Cs2NaSbCl6 double perovskite (space group Fm-3m) was studied in r2SCAN+rVV10, where its hole polaron level depth (ε_pol − E_VBM) equals 1.82 eV and its self-trapped hole (STH) binding energy equals 0.791 eV.